Measurements on ZnS (P63mc) find a = 3.82, c = 18.72 Å (6H). At the PBEsol level, 6H-ZnS (P63mc) shows a lattice parameter a of 3.790 Å and a c-axis length of 18.59 Å.

At the r2SCAN level, a slab cut parallel to the (110) plane of BP (thickness ~10 Å, Sb replacing the outermost P atoms) shows a workfunction of 4.0 eV.